Computed values

We ran DFT (LDA) on RhNi (space group P4/mmm) and found that its ρ_0λ within the basal plane is 4.014 10⁻¹⁶ Ω m² and its ρλ product along [001] is 4.190 10⁻¹⁶ Ω m².
When MoPt₂Cu intermetallic (space group P4/mmm) is calculated with DFT (LDA), the formation energy from the elements is -0.3 eV/atom.